First-principles data

1. defect chalcopyrite CdGa2Te4: GGA-PBE calculated band gap 1.06 eV
2. Co4 Si4 Ti1 V3 [Pm], uniaxial [100] strain of +0.8%: LDA density of states within about 0.4 eV of the Fermi energy 0.761 states/eV per atom